Simulation summary

K5AuO2I2 (Pbam) / r²SCAN+rVV10 shifted to the HSE06 gap / energy at which direct absorption first reaches 1 per micrometre 3.83 eV / calculated offset of the absorption onset above the band gap 0.37 eV / energy at which direct absorption first reaches 10 per micrometre 4.54 eV / α_direct at λ = 589 nm 0.00 per μm / ideal solar cell efficiency η (thickness L = 0.5 μm, direct absorption) 0.4 %
InCm2SbO7 (No. 74) / r²SCAN shifted to the HSE06 gap / energy at which direct absorption first reaches 1 per micrometre 4.11 eV / calculated offset of the absorption onset above the band gap 0.82 eV / energy at which direct absorption first reaches 10 per micrometre 5.26 eV / α_direct at λ = 589 nm 0.00 per μm / ideal solar cell efficiency η (thickness L = 0.5 μm, direct absorption) 0.3 %
C6H15N3O7 (No. 4) / r²SCAN+rVV10 shifted to the HSE06 gap / energy at which direct absorption first reaches 1 per micrometre 5.81 eV / calculated offset of the absorption onset above the band gap 0.09 eV / energy at which direct absorption first reaches 10 per micrometre 7.10 eV / α_direct at λ = 589 nm 0.00 per μm / ideal solar cell efficiency η (thickness L = 0.5 μm, direct absorption) 0.0 %
FrNa2AsS4 (No. 121) / r²SCAN+rVV10 shifted to the HSE06 gap / energy at which direct absorption first reaches 1 per micrometre 3.75 eV / calculated offset of the absorption onset above the band gap 0.52 eV / energy at which direct absorption first reaches 10 per micrometre 4.28 eV / α_direct at λ = 589 nm 0.00 per μm / ideal solar cell efficiency η (thickness L = 0.5 μm, direct absorption) 0.7 %